Simulation summary

We ran r²SCAN on YSc2Ag4Si4 in Immm and found that its field gradient Vzz (Y) is -3.54 ×10²¹ V/m², its field gradient's asymmetry (Y) is 0.81, its field gradient Vzz (Sc) is 1.74 ×10²¹ V/m², its field gradient's asymmetry (Sc) is 0.06, its quadrupole coupling size (Sc) is 9.26 MHz and its highest NQR line (Sc) is 1.98 MHz.

We ran r²SCAN on LaCoRhGa2 in P21/m and found that its field gradient Vzz (La) is -4.94 ×10²¹ V/m², its field gradient's asymmetry (La) is 0.64, its quadrupole coupling size (La) is 24.6 MHz, its highest NQR line (La) is 5.05 MHz, its field gradient Vzz (Co) is -5.01 ×10²¹ V/m² and its field gradient's asymmetry (Co) is 0.07.

When BaPt3Ga2 in P6/mmm is calculated with r²SCAN, the field gradient Vzz (Ba) is 7.91 ×10²¹ V/m², the field gradient's asymmetry (Ba) is 0.00, the quadrupole coupling size (Ba) is 45.1 MHz, the highest NQR line (Ba) is 22.6 MHz, the field gradient Vzz (Ga) is -6.84 ×10²¹ V/m² and the field gradient's asymmetry (Ga) is 0.00.

We ran r²SCAN+rVV10 on TlAgCdCl6 in P-31c and found that its field gradient Vzz (Cl) is -13.0 ×10²¹ V/m², its field gradient's asymmetry (Cl) is 0.72, its quadrupole coupling size (Cl) is 25.8 MHz and its highest NQR line (Cl) is 14.0 MHz.